DFT results

* Aurivillius-phase SrBi2Ta2O9 in #36, interstitial Au (Au_i): DD-RSH-CAM (remark: a further charge may be stable; a lower state may be missing; this method missed its lab check) highest thermodynamically stable charge state 5 e, minimum stable charge state -1 e